Calculated properties

| compound | symmetry | functional | result |
|---|---|---|---|
| manganous chloride | P-3m1, No. 164 | r2SCAN+U+rVV10 | average net Bader charge per Mn atom 1.45 e; average net Bader charge per Cl atom -0.73 e |
| TiV12Al3 | Pmmm, No. 47 | r²SCAN | D(EF) 0.95 per eV per atom |
| C19H14O2S3 | P-1, No. 2 | r2SCAN+rVV10 | valence-band separation Ev1 − Ev2 0.14 eV |
| D019 Ti3Ga | - | r²SCAN | titanium 3d occupation number per atom 2.9; Ti 3d-band center vs. EF (occupied states) -1.16 eV; gallium 4s occupation number per atom 1.2; Ga 4s-band center vs. EF (occupied states) -6.86 eV; gallium 4p occupation number per atom 2.7; Ga 4p-band center vs. EF (occupied states) -2.47 eV |
| Y2IrAu | P4/mmm, No. 123 | r²SCAN | Fermi-level DOS projected onto Y 4d orbitals (per eV per Y atom) 0.47; Fermi-level DOS projected onto Ir 5d orbitals (per eV per Ir atom) 0.58; Fermi-level DOS projected onto Au 5d orbitals (per eV per Au atom) 0.079 |
| K4Eu2UGe4O16 | P-1, No. 2 | r²SCAN | average net Bader charge per K atom 0.87 e; average net Bader charge per Eu atom 2.17 e; average net Bader charge per U atom 3.04 e; average net Bader charge per Ge atom 2.43 e; average net Bader charge per O atom -1.29 e |
| La5Au2C2 | Pbam, No. 55 | r²SCAN | principal component of the electric field gradient at the carbon site -2.96 ×10²¹ V/m²; quadrupole asymmetry parameter for carbon 0.46 |
| CsNaLaF5 | C2/c | r²SCAN | mean Bader atomic volume of cesium 38.1 Å^3; mean Bader atomic volume of sodium 9.4 Å^3; mean Bader atomic volume of lanthanum 19.4 Å^3; mean Bader atomic volume of fluorine 20.0 Å^3 |
| Pd2AsO6 | P42/mnm | r²SCAN | ε″ (interband, 3 eV) 6.4; ε″ (interband, 5 eV) 5.7 |
| MnP2S6 | C2 | r2SCAN+rVV10 | V/N 20.9 Å3/atom |
| Ni2PdF6 | P-31m | HSE06 | largest unsigned sphere-projected magnetic moment among nickel sites 1.75 Bohr magnetons; largest unsigned sphere-projected magnetic moment among palladium sites 1.48 Bohr magnetons |
| Li2(N2H4)(BH4)2 | P212121, No. 19 | r2SCAN+rVV10 | Pugh ratio (K/G) 1.67; compressional wave velocity 5.71 km/s; shear-wave speed cs 3.30 km/s; average sound velocity 3.66 km/s; Debye characteristic temperature 547 K; minimum lattice thermal conductivity 1.7 W/m·K |